Computed values

crystal; space group; system; method; remark; result
fcc palladium; -; neutral interstitial N atom (N_{i}), 27-site supercell; GGA-PBE; -; maximum host-atom displacement 0.053 Å
NbWS2Se2; P-6m2; neutral W-on-Nb antisite, 24-atom cell; GGA-PBE; doubtful; electronic density of states near the Fermi level (within about 0.4 eV) 0.317 states/eV per atom
HgMgS2; -; (110)-oriented film, thickness ≈ 11 Å, indexed as {100} in the underlying cubic cell, Be substituted for the outermost Hg; GGA-PBE; -; CBM depth below vacuum 5.05 eV
SnPtS3Se; P3m1; Sb substituting for Pt, under -0.8% of biaxial strain in the (0001) plane (on the ordered crystal's own axes), 11.1% Sb; PBE+D3(BJ); -; "lattice parameter along the a axis 3.618 Å; lattice constant c 11.15 Å; average bond length at the dopant site (6 nearest neighbors) 2.572 Å; relative change in volume per atom 0.177 %"